ωB97M-V//r2SCAN+rVV10 run on OH-covered a-SiO₂ with 4.1 OH nm⁻², reaction O-H* + (O)2SiCl2* → (O)3SiCl* + HCl (later ligand exchange; following O-H* + SiCl4 → O-SiCl3* + HCl and then O-H* + O-SiCl3* → (O)2SiCl2* + HCl; the grafted Si is bonded to two O of the surface), 1.45 nm² supercell (remark: r2SCAN+rVV10 missed its lab check on barriers; a higher saddle may lie on the way; may be largely strain; one patch of a glass that a learned potential made) finished: activation energy Ea = 2.03 eV, ΔE‡_rev (adsorbed products) = 1.30 eV
rev-vdW-DF2 on r2SCAN+rVV10 geometries run on one Y atom on free-standing pristine monolayer 1T-HfSe2 (remark: not checked against measurements; may not be converged; assumes that the spin changes freely) finished: cross-layer diffusion barrier starting at the landing site = 2.43 eV
r2SCAN+rVV10//rev-vdW-DF2 run on O elimination from cyclo[CH(O)CH₂CH₂CHCHCH₂CH₂CH]* on Ru(0001) to give cod* + O*, cod: 1,5-cyclooctadiene (remark: the same calculation in rev-vdW-DF2 missed its lab check) finished: energy barrier for the surface reaction from the adsorbed initial state = 0.82 eV
RPBE//rev-vdW-DF2 run on CH₃OH(ads) → CH₂OH(ads) + H(ads) on Si-terminated Mo₃Si(110) (remark: the barrier may be too low, as DFT didn't follow the whole path) finished: energy barrier for the surface reaction from the adsorbed initial state = 1.33 eV, saddle-point energy with respect to the gaseous reactant = 1.18 eV
HSE06 hybrid DFT run on corundum-type gallium sesquioxide, carbon atom occupying an oxygen lattice site, charge state +4, C relaxed off-center, resembling an interstitial–vacancy pair finished: C–O distance for the 2 nearest O atoms among the neighbors of C and of its initial site = 1.31 angstrom, k_stretch(C–O) for the 2 nearest O neighbouring C or its starting site = 30.7 eV/Å², C–Ga distance for the 2 nearest Ga atoms among the neighbors of C and of its initial site = 2.84 angstrom, k_stretch(C–Ga) for the 2 nearest Ga neighbouring C or its starting site = 0.1 eV/Å², d(C–Ga) for the 3rd–4th closest Ga atoms among the neighbours of C and of its original site = 3.04 angstrom, stretching constant k(C–Ga) for the 3rd–4th nearest Ga among atoms neighboring C or its starting site = 0.5 eV/Å²
r2SCAN meta-GGA run on amorphous In-Zn oxide (In:Zn = 1:1), O atom (bonded to 2 In and 2 Zn; 2.90 Å from the defect) (the higher in coupling of 2 such) at an O vacancy holding two H (charge 0; as two H on metals; the missing O was bonded to 4 In; nearest metals In at 2.1 Å, In at 2.1 Å, In at 2.3 Å, In at 2.5 Å and In at 3.5 Å) (remark: such values missed their lab check; a learned potential made the glass; includes a lasting rearrangement of the glass; the sign means little, as η is near 1) finished: C_Q(¹⁷O) = 3.50 MHz, asymmetry parameter of the nuclear quadrupole interaction = 0.92
DFT-LDA run on polar orthorhombic (Pca21) ZrO2 with uncompensated vacancies on 3.12% of the O sites, (001) film at 0% biaxial strain, Zr32O62 cell (remark: not checked against measurements) finished: cell parameter a = 5.212 angstrom, b-axis lattice parameter = 5.017 angstrom, lattice constant c = 5.008 angstrom
transition-state theory on optB88-vdW//r2SCAN+rVV10 (no better than guessing on published processes) run on bare TiN(100) vs. a-SiO₂, σ(OH) = 4.1 nm⁻², initial uptake of (1-ethyl-1,4-cyclohexadiene)(ethylbenzene)ruthenium after the inhibitor bis(dimethylamino)dimethylsilane (100 Pa; a full layer wherever it stays), precursor partial pressure 10 Pa (remark: r2SCAN+rVV10 missed its lab check on sticking probabilities; first steps on ideal surfaces, not a film's selectivity; one patch of a glass that a learned potential made; the reference surface relaxed to a lower form; the slab has a lower form; this approach missed its lab check on selectivity; uptake on SiO2 is rough; uptake on TiN(100) is rough) finished: log10 of the uptake rate on TiN(100) over that on SiO₂ at 150 °C = 1.8, log10 of the uptake rate on TiN(100) over that on SiO₂ at 250 °C = 1.6, log10 of the uptake rate on TiN(100) over that on SiO₂ at 350 °C = 15.1
r2SCAN+rVV10 run on clean molybdenum (110) surface, MoO2Cl2 adsorbed on a full inhibitor layer of pyrrole (bound by pyrrole → C4H4N* + ½ H2; 4.6 per nm²), less one molecule per cell,, surface cell area 1.54 nm² (remark: the inhibitors move aside, over an unknown barrier) finished: closest Mo···N contact, Mo of the molecule to N of an inhibitor = 2.13 angstrom, shortest distance from the molecule's O to the surface's Mo = 2.04 angstrom, height of the precursor Mo atom above the topmost heavy atom of the undisturbed layer = -2.3 angstrom, net Bader charge of the adsorbed molecule = -2.00 e
r2SCAN meta-GGA run on sinoite (disilicon dinitride oxide), fluorine atom occupying an oxygen lattice site neighboring an oxygen-on-nitrogen antisite, defect charge of 0 (remark: such values missed their lab check) finished: initial-state ΔBE(N 1s) vs. defect-free crystal (single atom at r = 3.6 Å from defect center) = -0.04 eV, initial-state ΔBE(N 1s) vs. defect-free crystal (single atom at r = 4.0 Å from defect center) = 0.17 eV, initial-state ΔBE(O 1s) vs. defect-free crystal (single atom at r = 4.3 Å from defect center) = -0.29 eV, initial-state ΔBE(O 1s) vs. defect-free crystal (single atom at r = 4.5 Å from defect center) = 0.15 eV, initial-state ΔBE(N 1s) vs. defect-free crystal (single atom at r = 4.7 Å from defect center) = 0.00 eV, initial-state ΔBE(N 1s) vs. defect-free crystal (single atom at r = 4.9 Å from defect center) = 0.05 eV
HSE06 on r2SCAN geometries run on a-In–Ga–Zn–O with cation ratio In:Ga:Zn = 3:1:2, Zn atom (bonded to 5 O; 2.94 Å from the defect) at interstitial H (charge -1; as H on metal; nearest metals Ga at 1.8 Å, In at 1.8 Å, Zn at 2.9 Å, In at 3.0 Å and In at 3.3 Å) (remark: such values missed their lab check; a learned potential made the glass; usually not the lowest form at this charge; the sign means little, as η is near 1) finished: ⁶⁷Zn quadrupolar coupling constant C_Q = 19.5 MHz
rev-vdW-DF2 run on TiBr₃ on Si-terminated TiSi(210) (b < c < a setting) finished: change in zero-point energy upon adsorption = 0.02 eV, net charge of the adsorbed species by Bader analysis = -0.36 e, adsorption-induced work function change at a coverage of one adsorbate per 0.97 nm² = 0.08 eV, top harmonic vibrational frequency of the adsorbed species = 287 cm-1